Computed values

r²SCAN+rVV10 predicts that polar orthorhombic (Pca21) ZrO2 with La on 6.25% of the cation sites, Ti on 3.12% of the cation sites and compensating vacancies on 1.56% of the O sites (stress-free, one quasi-random Zr29La2TiO63 cell, uniform polarization reversal with the polar and spacer layers swapping roles) (remark: not checked against measurements) has an energy barrier for polarization reversal of 24.1 meV per formula unit, a relative energy of the reversed state (initial state = 0, dopants not redistributed) of -0.6 meV per formula unit and a spontaneous polarisation along c, taken as half the switched charge of 47.0 μC cm⁻². DFT (PBEsol) gives Zn and Ti co-doped wurtzite GaN (16.7% and 16.7% of cation sites, respectively) (stress-free, single Ga$_{32}$Zn$_{8}$Ti$_{8}$N$_{48}$ special quasirandom structure, lowest-barrier path found without constraints for polarization reversal in 48 formula units) (remark: not checked against measurements) an energy barrier for polarization reversal of 97.7 meV per formula unit. r²SCAN+rVV10 predicts that polar orthorhombic Hf$_{0.5}$Zr$_{0.5}$O$_{2}$ (space group 29) with cation-site Gd at 6.25% and compensating O vacancies on 1.56% of the O sublattice ((111) film, biaxial strain ε = +1%, one Hf$_{15}$Zr$_{15}$Gd$_{2}$O$_{63}$ quasirandom cell, lowest-lying unconstrained +P to −P path found, 32 f.u.) (remark: not checked against measurements) has an energy barrier for polarization reversal of 32.1 meV per formula unit. HSE06 on r²SCAN+rVV10 geometries predicts that wurtzite GaN alloyed with Gd at 50% of the cation sites (stress-free, single Ga$_{24}$Gd$_{24}$N$_{48}$ special quasirandom structure, lowest-barrier path found without constraints for polarization reversal in 48 formula units) (remark: not checked against measurements) has an energy barrier for polarization reversal of 38.7 meV per formula unit. HSE06 on r²SCAN+rVV10 geometries predicts that wurtzite-type ZnO ((0001) film, 0% biaxial strain, homogeneous polarization switching via the h-BN-like structure) (remark: not checked against measurements) has an energy barrier for polarization reversal of 286.3 meV per formula unit. DFT (PBEsol) gives polar orthorhombic ZrO$_{2}$ (space group 29) with cation-site Ca at 3.12% and compensating O vacancies on 1.56% of the O sublattice ((001) film, biaxial strain ε = -3%, one Zr$_{31}$CaO$_{63}$ quasirandom cell, lowest-lying unconstrained +P to −P path found, 32 f.u.) (remark: not checked against measurements; the path passes a structure below both polar states) an energy barrier for polarization reversal of 19.4 meV per formula unit. DFT (PBEsol) predicts that polar orthorhombic (Pca21) HfO$_{2}$ with 12.5% Ce on the cation sites, the dopants filling adjacent cation planes in turn, normal to the b axis (zero stress, Hf$_{28}$Ce$_{4}$O$_{64}$ supercell, homogeneous polarization switching via the tetragonal phase) (remark: not checked against measurements) has an energy barrier for polarization reversal of 50.2 meV per formula unit, a relative energy of the reversed state (initial state = 0, dopants not redistributed) of -0.2 meV per formula unit and a spontaneous polarisation along c, taken as half the switched charge of 47.8 μC cm⁻². r²SCAN+rVV10 gives wurtzite Al$_{0.75}$Sc$_{0.25}$N with substitutional Mg (4.17% of cations) and substitutional O (4.17% of anions) (stress-free, single Al$_{34}$Sc$_{12}$Mg$_{2}$N$_{46}$O$_{2}$ special quasirandom structure, collective polarization reversal through the hexagonal-BN-like intermediate) (remark: not checked against measurements) an energy barrier for polarization reversal of 112.9 meV per formula unit and a relative energy of the reversed state (initial state = 0, dopants not redistributed) of 10.0 meV per formula unit. r²SCAN+rVV10 gives wurtzite Al0.67Sc0.33N with Y on 4.17% of the cation sites (stress-free, one quasi-random Al30Sc16Y2N48 cell, lowest unconstrained path found for polarization reversal in 48 formula units) (remark: not checked against measurements) an energy barrier for polarization reversal of 61.8 meV per formula unit. DFT-LDA predicts that hexagonal wurtzite AlN having Be on 6.25% of its cation sites and compensating vacancies on 2.08% of its N sites (stress-free, single Al$_{45}$Be$_{3}$N$_{47}$ special quasirandom structure, collective polarization reversal through the hexagonal-BN-like intermediate) (remark: not checked against measurements) has an energy barrier for polarization reversal of 156.6 meV per formula unit, a relative energy of the reversed state (initial state = 0, dopants not redistributed) of -0.5 meV per formula unit and a spontaneous polarisation along c, taken as half the switched charge of 131.3 μC cm⁻². HSE06 on r²SCAN+rVV10 geometries gives wurtzite AlN alloyed with Sc at 25% of the cation sites (stress-free, single Al$_{36}$Sc$_{12}$N$_{48}$ special quasirandom structure, collective polarization reversal through the hexagonal-BN-like intermediate) (remark: not checked against measurements) an energy barrier for polarization reversal of 115.3 meV per formula unit. DFT (PBEsol) predicts that hexagonal wurtzite GaN having Zn on 12.5% of its cation sites and compensating vacancies on 4.17% of its N sites (stress-free, single Ga$_{42}$Zn$_{6}$N$_{46}$ special quasirandom structure, collective polarization reversal through the hexagonal-BN-like intermediate) (remark: not checked against measurements) has an energy barrier for polarization reversal of 393.6 meV per formula unit and a relative energy of the reversed state (initial state = 0, dopants not redistributed) of 17.0 meV per formula unit.